First-principles data

[r2SCAN+U] K2Fe3(P2O7)2·2H2O (space group P21/c): closest H–O contact distance = 0.98 angstrom, closest P–O contact distance = 1.50 angstrom, closest Fe–O contact distance = 2.03 angstrom, closest K–O contact distance = 2.72 angstrom
[r2SCAN] GaPd3Sc4 (space group R-3m): closest Sc–Pd contact distance = 2.81 angstrom, closest Sc–Ga contact distance = 2.89 angstrom
[r2SCAN+U+rVV10] TiRb3Cl6 (space group C2/c): closest Ti–Cl contact distance = 2.39 angstrom, closest Rb–Cl contact distance = 3.16 angstrom
[r2SCAN] Ga2Ru2YC (space group P4/mmm): closest Ru–C contact distance = 2.04 angstrom, shortest Ga–Ga bond length = 2.41 angstrom, closest Y–C contact distance = 2.75 angstrom
[r2SCAN] Tl3Sr5 (space group I4/mcm): shortest Tl–Tl bond length = 3.05 angstrom, closest Sr–Tl contact distance = 3.46 angstrom
[r2SCAN+U+rVV10] TiTlNa2Br6 (space group P1): closest Ti–Br contact distance = 2.58 angstrom, closest Na–Br contact distance = 2.87 angstrom, closest Tl–Br contact distance = 3.13 angstrom
[r2SCAN] MnCrWNb (space group F-43m): closest Nb–Mn contact distance = 2.62 angstrom, closest W–Cr contact distance = 2.62 angstrom
[r2SCAN] La4In3Ga (space group P4/mmm): closest La–Ga contact distance = 3.30 angstrom, closest La–In contact distance = 3.41 angstrom
[r2SCAN+rVV10] Bi3Ca6P (space group C2/m): closest Ca–P contact distance = 2.77 angstrom, closest Ca–Bi contact distance = 3.03 angstrom
[r2SCAN] Zr3O3N2 (space group Cmc21): closest Zr–N contact distance = 2.05 angstrom, closest Zr–O contact distance = 2.05 angstrom
[r2SCAN] LaPt3Ge (space group I4mm): closest Pt–Ge contact distance = 2.40 angstrom, closest La–Pt contact distance = 3.06 angstrom
[r2SCAN+U+rVV10] MnK2I5 (space group I4mm): closest Mn–I contact distance = 2.70 angstrom, closest K–I contact distance = 3.78 angstrom
[r2SCAN] GaNb2F11 (space group Ibam): closest Nb–F contact distance = 1.88 angstrom, closest Ga–F contact distance = 2.56 angstrom
[r2SCAN+rVV10] HgN2Br2 (space group C2/m): shortest N–N bond length = 1.09 angstrom, closest Hg–Br contact distance = 2.49 angstrom
[r2SCAN] Ga5Au2Mg12 (space group C2/m): closest Mg–Au contact distance = 2.66 angstrom, shortest Ga–Ga bond length = 2.73 angstrom, closest Au–Ga contact distance = 2.74 angstrom, closest Mg–Ga contact distance = 2.76 angstrom
[r2SCAN] Zn3Mg9Ca (space group C2/m): closest Mg–Zn contact distance = 2.78 angstrom, shortest Zn–Zn bond length = 2.78 angstrom, closest Ca–Mg contact distance = 3.47 angstrom
[r2SCAN] PdIrSb4 (space group P21/c): closest Ir–Sb contact distance = 2.63 angstrom, closest Pd–Sb contact distance = 2.68 angstrom
[r2SCAN+rVV10] Al3PrBr12 (space group P3121): closest Al–Br contact distance = 2.25 angstrom, closest Pr–Br contact distance = 2.97 angstrom
[r2SCAN] TiSc2B6 (space group P6/mmm): shortest B–B bond length = 1.76 angstrom, closest Ti–B contact distance = 2.46 angstrom, closest Sc–B contact distance = 2.49 angstrom
[r2SCAN+rVV10] C8H5F (space group P21): closest C–H contact distance = 1.07 angstrom, shortest C–C bond length = 1.21 angstrom, closest C–F contact distance = 1.35 angstrom
[r2SCAN] Ir2CoMo (space group Cmcm): closest Mo–Ir contact distance = 2.61 angstrom, closest Co–Ir contact distance = 2.63 angstrom
[r2SCAN] Tc3Ba4O10 (space group I4/mmm): closest Tc–O contact distance = 2.01 angstrom, closest Ba–O contact distance = 2.71 angstrom
[r2SCAN+rVV10] Sn2CdSrCl8 (space group P-1): closest Sn–Cl contact distance = 2.63 angstrom, closest Cd–Cl contact distance = 2.64 angstrom, closest Sr–Cl contact distance = 2.86 angstrom
[r2SCAN] InAu5Cu6 (space group Cmmm): closest Cu–Au contact distance = 2.67 angstrom, closest Cu–In contact distance = 2.74 angstrom
[r2SCAN+rVV10] Fr2AgCmCl6 (space group Fm-3m): shortest Cm–Cl bond length = 2.68 angstrom, closest Ag–Cl contact distance = 2.70 angstrom, closest Fr–Cl contact distance = 3.81 angstrom
[r2SCAN] Sc3ZnGa (space group Cmcm): closest Sc–Zn contact distance = 2.86 angstrom, closest Sc–Ga contact distance = 2.88 angstrom
[r2SCAN] Cr2Co9Ni (space group P4/mmm): shortest Co–Co bond length = 2.46 angstrom, closest Co–Ni contact distance = 2.46 angstrom, closest Cr–Co contact distance = 2.50 angstrom
[r2SCAN+U] TlCoScF6 (space group C2/m): closest Co–F contact distance = 1.98 angstrom, closest Sc–F contact distance = 2.00 angstrom, closest Tl–F contact distance = 2.51 angstrom
[r2SCAN+rVV10] MgTbCsTe3 (space group Cmcm): closest Mg–Te contact distance = 2.75 angstrom, closest Tb–Te contact distance = 3.12 angstrom, closest Cs–Te contact distance = 3.81 angstrom
[r2SCAN] La2Ir3AlSi4 (space group P-4m2): closest Ir–Si contact distance = 2.43 angstrom, closest Al–Si contact distance = 2.55 angstrom, closest La–Si contact distance = 3.20 angstrom
[r2SCAN+rVV10] BiK2Rb4As (space group P-6m2): closest K–As contact distance = 3.49 angstrom, closest K–Bi contact distance = 3.49 angstrom, shortest Rb–Rb bond length = 3.54 angstrom, closest Rb–As contact distance = 3.60 angstrom
[r2SCAN+U+rVV10] Mn2Rb3Br4Cl3 (space group Immm): closest Mn–Cl contact distance = 2.52 angstrom, closest Mn–Br contact distance = 2.66 angstrom, closest Rb–Br contact distance = 3.39 angstrom